First-principles data

BaLa2Ge2S8 (space group Cc)
functional: r2SCAN+rVV10
n-type DOS effective mass: 2.6 m_0
effective density of states at the conduction band edge at 300 K: 1.1e+20 per cm³
gap to the next-higher conduction band: 0.00 eV
hole effective mass m_p*: 4.6 m_0
m_dh*: 9.9 m_0
N_v at 300 K: 7.8e+20 per cm³

Na2PbP2O7 (space group P-1)
functional: r2SCAN
oxygen 2p occupation number per atom: 5.0
VBM-referenced center of mass of the occupied O 2p partial DOS: -2.77 eV

IrPdZn4 (space group C2/m, No. 12), 193Ir Mössbauer spectroscopy
functional: r2SCAN
Ir IS vs. Ir metal: -0.58 mm/s

Hf5FeSn3 (space group P6_3/mcm, No. 193)
functional: r2SCAN
Drude plasma frequency: 2.95 eV
rms Fermi velocity ⟨v_F²⟩^(1/2): 3.54 ×10⁵ m/s
bulk resistivity × electron mean free path: 21.6 ×10⁻¹⁶ Ω m²
smallest intraband plasma frequency: 1.95 eV
maximum plasma frequency: 4.29 eV
ρλ product along the best axis: 10.8 ×10⁻¹⁶ Ω m²

gadolinium antimonide (GdSb) (space group Fm-3m, No. 225)
functional: r2SCAN+rVV10
density of electronic states at ε_F: 0.12 per eV per atom

Pd3Se4 (space group C2/m, No. 12)
functional: r2SCAN
remark: metallic, and in good metals electrons carry most of the heat
bulk modulus divided by modulus of rigidity: 3.33
compressional wave velocity: 3.85 km s⁻¹
transverse acoustic velocity: 1.78 km s⁻¹
mean sound velocity v_m: 2.01 km s⁻¹
Debye temperature θ_D: 221 K
glass limit of κ_lat: 0.57 W m⁻¹ K⁻¹

C2H6CsNO4S2 (space group P2_1/c, No. 14)
functional: r2SCAN+rVV10
E above hull: 210 meV/atom
cohesive energy E_c: 4.02 eV/atom
volumetric mass density: 2.52 g/cm^3

CrNiIr2 (space group Pmmm, No. 47), 193Ir Mössbauer spectroscopy
functional: r2SCAN
Ir IS vs. Ir metal: 0.93 mm/s